compound	case	functional	remark	result
bare (100)-oriented TiN surface	one impact of a neutral 25 eV Ar atom, incident normally, aim point 0.1 Å from the uppermost atom, N, path passing top-level N at 0.10 Å and Ti 2.2 Å below the top at 0.10 Å, slab at 0 K, depth is distance below the host's highest atom, negative above it	r2SCAN molecular dynamics	one trajectory, not a mean	rise in potential energy 180.1 fs into the simulation 9.65 eV; rise in potential energy 221.4 fs into the simulation 9.63 eV
clean amorphous HfO2 after replacing O with 2 Cl at 7.5 nm⁻²	recoil ejection of HfCl4 from the surface, collective kick of the HfCl4 unit (shared ligands in) along the surface normal, outward, 2 Hf–Cl and 1 Cl–Hf bonds to the surface, Hf at −1.39 Å relative to the highest atom, 1.19 nm² cell, 0 K, one 5.693 eV trajectory	r2SCAN molecular dynamics	a learned potential made the glass	rise in potential energy 29.04 fs into the simulation 0.58 eV; rise in potential energy 59.04 fs into the simulation 0.84 eV; rise in potential energy 95.04 fs into the simulation 1.07 eV; rise in potential energy 131.04 fs into the simulation 1.68 eV; rise in potential energy 167.04 fs into the simulation 1.59 eV; rise in potential energy 206.04 fs into the simulation 1.82 eV
initially clean Mo(100) surface with S at a coverage of 5.1 × 10¹⁴ cm⁻²	recoil ejection of Mo from the surface, 0 K, 0.79 nm² cell, one trajectory: Mo kicked outward along the normal with 7.681 eV, 9 Mo-Mo and 2 Mo-S bonds to the surface, 1.06 Å below the topmost atom	r2SCAN molecular dynamics	-	rise in potential energy 149.39 fs into the simulation 6.43 eV; rise in potential energy 196.1 fs into the simulation 6.40 eV; rise in potential energy 251.31 fs into the simulation 6.57 eV